Simulation summary

According to r2SCAN+rVV10, Bi2Ca3O7 (010) [Cmc21] has a work function of 4.74 eV.

At the r2SCAN+U level, Ge6Mn5Na3O20 [P-1] shows a bulk modulus of 95 GPa.

According to GGA-PBEsol, Nb14S5 [Pnma] has a calculated band gap of 0.00 eV.

According to r²SCAN, IrO4Rh [Cmmm] has a formation energy of -0.98 eV/atom.

According to r2SCAN+rVV10, BaCdCl4 [P4/nbm] has a formation energy of -2.20 eV/atom.

According to GGA-PBEsol, VCr2C2 [Cmcm] has a net magnetic moment of 0.00 μB/atom.

According to r²SCAN, L21 GeMnRh2 (211) has a work function of 4.22 eV.

According to r2SCAN+rVV10, LiMn15Sb16Sr8 [Cm] has a net magnetic moment of 0.12 μB/atom.